First-principles data

Crystal; Theory; ΔHr at 298 K [eV]
reaction MoCp(CO)2(NO)(g) + 29/10 CH3OH(g) → Mo(s) + 4/5 CpH(g) + 59/10 HCHO(g) + 1/2 N2(g); CCSD(T) with measured sublimation enthalpies; 2.67